Computed values

r²SCAN+rVV10 run on Sr2U3S8 (space group C2/m, #12) finished: average Bader charge of Sr = 1.58 e, average Bader charge of U = 2.11 e, average Bader charge of S = -1.19 e
r2SCAN meta-GGA run on WIrB4 (space group P-6m2, #187) finished: average Bader charge of W = 1.00 e, average Bader charge of Ir = -0.14 e, average Bader charge of B = -0.21 e